Simulation summary

r²SCAN predicts that BaB3C2N [Pmma] has a bulk modulus B_0 of 117 GPa.

r²SCAN+rVV10 predicts that Rb5K4Pt2C4I5 [C2/m] has an energy relative to the most stable decomposition products of 35 meV atom⁻¹.

r²SCAN gives Ba₂V₃CrAs₄ [P4₂/mcm] a calculated density of 5.78 g/cm3, an energy relative to the most stable decomposition products of -3 meV atom⁻¹, an atomisation energy per atom of 4.15 eV/atom and a density of states at the Fermi level of 0.39 per eV per atom.

r²SCAN+rVV10 gives SnTe3 [P-3m1] an E_form of -0.1 eV/atom.

r²SCAN+rVV10 gives Bi₂SnTe₅ [P4/mmm] a total magnetic moment per atom of 0.0 Bohr magnetons per atom.

PET-OMat, harmonic, on a structure that the potential relaxed and DFT didn't predicts that FeAl₂Ge [Pmma] has a wavenumber of the lowest-lying q = 0 optical phonon computed with an ML potential (negative for an unstable mode) of -44 1/cm, a highest Γ-point phonon frequency without LO-TO splitting (machine-learning potential) of 451 1/cm, a lowest vibrational wavenumber among modes that double the unit cell (machine-learned force field, negative when imaginary) of -44 1/cm, a largest imaginary phonon frequency from a machine-learning potential (given as negative, 0 if none) of -44 1/cm and a phonon ω_max (MLIP) of 451 1/cm.

r²SCAN+rVV10 gives NbNi₃P₃ [Cmcm] an E_form of -0.5 eV/atom.

r²SCAN+rVV10 predicts that CoMnSe₃ [Pca2₁] has an E_form of -0.5 eV/atom.

r²SCAN predicts that Pb₃Ni₃O₁₁ [Pn3̄] has an energy relative to the most stable decomposition products of 67 meV atom⁻¹ and a density of states at the Fermi level of 0.39 per eV per atom.

the learned potential PET-OMATPES, at its own relaxed structure and not DFT's predicts that Mg₅Ni₅Sb₂ [R3̄m] has an equilibrium volume predicted by a machine-learned interatomic potential of 17.13 Å^3/atom, a formation energy from a machine learning potential at its own optimized geometries of -0.128 eV/atom and a ΔE_MLIP vs. competing phases (all phases MLIP-relaxed) of 179 meV atom⁻¹.

r²SCAN gives YFeIr [Imma] a calculated density of 10.77 g/cm3, an energy relative to the most stable decomposition products of 4 meV atom⁻¹, an atomisation energy per atom of 5.89 eV/atom and a density of states at the Fermi level of 0.55 per eV per atom.

HSE gives Na₃Li₂Fe₃Zr₂Ti₂O₁₅ [P321] a volume of 11 Å^3/atom.

AFQMC on cohesion (against r²SCAN+rVV10) gives BeO [F-43m] an auxiliary-field quantum Monte Carlo correction to the cohesive energy of -0.22 eV/atom.

r²SCAN+rVV10 predicts that MgAl₂Se₄ [I4̄] has a total magnetic moment per atom of 0.0 Bohr magnetons per atom.

As measured, CdSnAs2 (I-42d) has a Young's modulus of 75.3 GPa. r²SCAN+rVV10 gives chalcopyrite CdSnAs₂ a shear modulus of elasticity of 25 GPa and a Young's modulus (Y) of 66 GPa.

r²SCAN+rVV10 gives Cu₂RuTe₃ [Pmn2₁] (no spin) a calculated density of 8.26 g/cm3, an atomisation energy per atom of 3.92 eV/atom and a density of states at the Fermi level of 0.066 per eV per atom.